Simulation summary

An In atom (with a share of the trapped electrons; neighbours O at 2.11, 2.14, 2.22 and 2.28 Å; nearest metal In at 3.09 Å; 3.44 Å from the defect) at interstitial H (charge -1; as a hydroxyl; nearest metals In at 2.5 Å, In at 2.6 Å, Zn at 2.6 Å, Zn at 2.7 Å and In at 2.9 Å) in amorphous In-Ga-Zn oxide (In:Ga:Zn = 5:1:6) was studied in DFT-r2SCAN (remark: such values missed their lab check, which had only other elements; a learned potential made the glass; it may ionize in a larger cell; metals trap two of the electrons, and in HSE06 such forms are almost never as stable as charge +1; includes a lasting rearrangement of the glass; the sign means little, as η is near 1), where its quadrupole coupling C_Q of ¹¹⁵In equals 165 MHz and its field-gradient asymmetry η equals 0.97. An N atom (in a molecule with no bond to the surface; bonded to 2 H and C; accepting an H bond from O, donating an H bond to O) of intact adsorbed aniline on Si(100)-(2×1), with one OH and one H on each dimer, and every OH on the same side of the row (coverage 0.85 per nm²) was studied in r²SCAN+rVV10, where its shortest bond length N-H equals 1.01 Å, its longest bond length N-H equals 1.02 Å, its bond length N-C equals 1.41 Å, its hydrogen-bond length from H to its acceptor (accepted from O) equals 1.73 Å, its hydrogen-bond length from H to its acceptor (donated to O) equals 1.98 Å and its height above the adsorbate-free surface's top heavy atom equals 1.8 Å.